Compound & Symmetry & Method & Remark & ΔE$_{mix}$ vs. Fm-3m Zr and Fm-3m Al [meV per atom] \\
\hline
ZrAl & P4/mmm & GGA-PBE & doubtful: the cell and its end members may not have kept one structure & -469.7 \\